Calculated properties

Task: estimate the r²SCAN result for the MoTi(100) surface [Pmmn] (t_film = 4.4 Å).
Answer: work function 4.43 eV

Q: What does GGA-PBEsol give for the Ru3Cr(100) surface [Imm2] (t_film = 5.3 Å)?
A: The work function is 4.57 eV.

Q: What does GGA-PBEsol give for the ZrYPSe(11-20) surface [R3m] (t_film = 3.8 Å)?
A: The work function is 3.79 eV.

Q: What does r²SCAN give for a (10-10) slab of Zr3O (≈8 Å thick, O → C substitution at the outermost O sites)?
A: The work function is 3.00 eV.

Task: estimate the r2SCAN+SOC result for the (10-10) surface of MoPt5 [P-62m] (8.3 Å film).
Answer: work function 5.32 eV

Q: What does DFT-LDA give for the AlWTaTi(110) surface [P4mm] (t_film = 9.2 Å)?
A: The work function is 5.00 eV.

Task: estimate the HSE result for the (101) surface of CaMnSb2 [P4/nmm] (4.0 Å film) (remark: not the ground state; doubtful).
Answer: work function 3.89 eV

Task: estimate the GGA-PBEsol result for a (100) slab of Al2Ni (~8 Å thick ({100} of the parent tetragonal lattice), outermost Al replaced by In).
Answer: work function 4.40 eV

Task: estimate the GGA-PBEsol result for the Ni4Pd3Pt(100) surface [I4/mmm] (t_film = 7.5 Å).
Answer: work function 5.16 eV

Q: What does r2SCAN+SOC give for the SnZn2Mg3(110) surface [P4/mmm] (t_film = 9.4 Å)?
A: The work function is 3.75 eV.

Q: What does r²SCAN give for the Al2Cu5Si(100) surface [I4/mmm] (t_film = 9.4 Å)?
A: The work function is 4.56 eV.

Task: estimate the GGA-PBEsol result for the Ag3RbSe2(100) surface [C2/m] (t_film = 15.0 Å).
Answer: work function 3.89 eV

Q: What does GGA-PBEsol give for the (001) surface of HfZr4C4N [I4/mmm] (11.6 Å film)?
A: The work function is 3.71 eV.

Q: What does vdW-DF-C09 give for the RhMoTi3(001) surface [Cmcm] (t_film = 4.4 Å)?
A: The work function is 3.96 eV.

Q: What does r²SCAN give for a (001) slab of Mo2Ta5 (roughly 14 Å in thickness, a {310} face of the cubic parent, outermost tantalum substituted with vanadium)?
A: The work function is 3.83 eV.

Q: What does HSE03 give for a (100) slab of RhRu5Ta6 (~12 Å slab cut parallel to the {110} planes of the tetragonal parent structure)?
A: The work function is 4.53 eV.